Calculated properties

When the reaction [C4H9S]* + HfCl4 → Cl* + [C4H9S]HfCl3 at a full inhibitor layer of butanethiol (bound by BuSH + NH2* → C4H9S* + NH3; 3.8 per nm²) on amine-functionalized monoclinic HfO2(001) bearing 3.8 bridging NH2 and 3.8 bridging OH groups per square nanometer (1.06 nm² cell, gas at 10 Pa) is calculated with transition-state theory on r2SCAN+rVV10 (remark: not checked against measurements; from a constrained structure, not a true saddle; the constraint may raise the top; the slab has a lower form; with estimated vibrations), the log10 of the prefactor of the reaction from the adsorbed state in s⁻¹ (250 °C) is 11.8 and the log10 of the rate constant of the reaction from the adsorbed state in s⁻¹ (250 °C) is 2.1. We ran HSE06-D3(BJ)//r2SCAN+rVV10 on the reaction Co(C5H5)(CO)* + H2 → Co(C5H5)(CO)(H2) (which leaves the surface, with the co-reactant's H-H bond parted) on amorphous Si3N4 with 4.3 NH2 and 4.3 NH per nm², carrying the product of CoCp(CO)2 → Co(C5H5)(CO)* + CO (1.16 nm² cell) (remark: not checked against measurements; a structure isn't fully relaxed; its edge-sharing tetrahedra may be unusually reactive; one patch of a glass that a learned potential made; the precursor's own reaction is doubtful; the slab has a lower form) and found that its reaction energy (from the separated reactants to the adsorbed products) is -0.09 eV, its reaction energy (from the separated reactants to the separated products) is 0.53 eV and its desorption energy of the gaseous product is 0.62 eV. We ran r2SCAN+rVV10 on the reaction C6H18NSi2* → CH2* + C5H16NSi2* at a full inhibitor layer of hexamethyldisilazane (bound by SiMe3(NHSiMe3) → Si2C6H18N* + ½ H2; 2.0 per nm²) on bare W(110) surface (1.48 nm² cell) (remark: this method missed its lab check on layers' densities and losses; some of the layer's molecules broke further as it was packed) and found that its activation barrier is 0.12 eV. We ran transition-state theory on optB88-vdW//r2SCAN+rVV10 on tricarbonyl(trimethylenemethane)ruthenium adsorbed on a full inhibitor layer of butanoic acid (bound by nPrCOOH → C4H7O2* + ½ H2; 6.3 per nm²), less one molecule per cell, on bare Ru(0001) surface (1.57 nm² cell, gas at 10 Pa) (remark: not checked against measurements; with estimated vibrations) and found that its log10 of the equilibrium fractional coverage by the intact molecule, ignoring reactions (250 °C) is -10.0. When H2 adsorbed on Si(100)-(2×1), with one H on each dimer atom, carrying the product of Mo(cht)(CO)3 → Mo(cht)(CO)2* + CO (1.18 nm² cell) is calculated with optB88-vdW//r2SCAN+rVV10 (remark: not checked against measurements), the molecular adsorption energy (negative if bound) is -0.08 eV. We ran r2SCAN+rVV10 on the reaction Ru(cymene)(chd·H)* + H2 → RuH(cymene)* + chd·H2 on a-SiO2 (4.1 OH nm⁻²) bearing O-Ru(cymene)(chd·H)* from O-H* + Ru(cymene)(chd) → O-Ru(cymene)(chd·H)* (1.45 nm² cell) (remark: a structure isn't fully relaxed; one patch of a glass that a learned potential made; the precursor's own reaction is doubtful; the slab has a lower form) and found that its length of the new Ru-H bond in the product is 1.57 Å. We ran r2SCAN+rVV10 on the reaction C8H11O2Si* + H2 → C8H12O2Si + H* at a full inhibitor layer of trimethoxy(phenyl)silane (bound by SiPh(OMe)3 → SiC8H11O2* + CH3O*; 1.1 per nm²) on bare TiN(100) surface (1.78 nm² cell) (remark: this method missed its lab check on layers' densities and losses; other bonds change too) and found that its reaction energy (from the separated reactants to the separated products) is 2.52 eV. We ran transition-state theory on optB88-vdW//r2SCAN+rVV10 on the reaction O-H* + SiHCl3 → O-SiCl3* + H2 on a-Al2O3 with a surface OH coverage of 7.2 per nm² (1.11 nm² cell, gas at 10 Pa) (remark: r2SCAN+rVV10 missed its lab check on sticking probabilities; a higher saddle may lie on the way; includes a surface proton's move; one patch of a glass that a learned potential made; other bonds change too; the slab has a lower form) and found that its log10 of the net rate per site in s⁻¹, ignoring competing reactions (150 °C) is 2.3, its log10 of the net rate per site in s⁻¹, ignoring competing reactions (250 °C) is 1.6, its log10 of the net rate per site in s⁻¹, ignoring competing reactions (350 °C) is 1.1 and its log10 of the net rate per site in s⁻¹, ignoring competing reactions (450 °C) is 0.8. We ran transition-state theory on r2SCAN+rVV10 on the reaction C11H19O2* + H2 → Hthd + H* at a full inhibitor layer of 2,2,6,6-tetramethyl-3,5-heptanedione (enol) (bound by Hthd → C11H19O2* + ½ H2; 1.3 per nm²) on bare Mo(110) surface (1.54 nm² cell, gas at 10 Pa) (remark: this method missed its lab check on layers' densities and losses) and found that its Arrhenius activation energy of desorption of the gaseous product (250 °C) is 2.92 eV, its log10 of the prefactor of desorption of the gaseous product in s⁻¹ (250 °C) is 20.0 and its log10 of the rate constant of desorption of the gaseous product in s⁻¹ (250 °C) is -8.1. We ran transition-state theory on rev-vdW-DF2//r2SCAN+rVV10 on the reaction O-H* + TiCl4 → O-TiCl3* + HCl at a full inhibitor layer of (dimethylamino)trimethylsilane (bound by SiMe3(NMe2) + H* → SiC3H9* + C2H7N; 3.4 per nm²), less one molecule per cell, on a-TiO2 with a surface OH coverage of 4.1 per nm² (1.46 nm² cell, gas at 10 Pa) (remark: not checked against measurements; one patch of a glass that a learned potential made; with estimated vibrations) and found that its Arrhenius activation energy of the reaction from the adsorbed state (250 °C) is 0.65 eV, its log10 of the rate constant of the reaction from the adsorbed state in s⁻¹ (250 °C) is 6.8, its log10 of the reverse rate constant in s⁻¹ (250 °C) is 6.9 and its log10 of the reaction probability per collision (250 °C) is -4.6. When the reaction Ru(EtCp)2 → C14H17Ru* + H* (by C-H scission; Ru(EtCp)2 = bis(ethylcyclopentadienyl)ruthenium) at a full inhibitor layer of ethanol (bound by EtOH + OH* → C2H5O* + H2O; 3.4 per nm²), less one molecule per cell, on a-MoO3 with 4.1 OH/nm² (Mo native oxide model) (1.46 nm² cell, gas at 10 Pa) is calculated with transition-state theory on HSE06-D3(BJ)//r2SCAN+rVV10 (remark: not checked against measurements; from a constrained structure, not a true saddle; its electronic state is in doubt; one patch of a glass that a learned potential made; the adsorbed precursor is ionized, so this holds only at about one per cell; with estimated vibrations), the Arrhenius activation energy of the reaction from the adsorbed state (250 °C) is 1.40 eV, the log10 of the rate constant of the reaction from the adsorbed state in s⁻¹ (250 °C) is 0.1 and the log10 of the forward rate per site in s⁻¹, ignoring the reverse reaction (250 °C) is -2.8. When HfCl4 adsorbed on a full inhibitor layer of butanethiol (bound by BuSH → C4H9S* + ½ H2; 5.9 per nm²), less one molecule per cell, on bare Cu(100) surface (1.01 nm² cell, gas at 10 Pa) is calculated with transition-state theory on rev-vdW-DF2//r2SCAN+rVV10 (remark: not checked against measurements; the adsorbed precursor has a lower state, perhaps behind a barrier; the reference layer relaxed to a lower form; with estimated vibrations), the log10 of the equilibrium fractional coverage by the intact molecule, ignoring reactions (250 °C) is -9.7.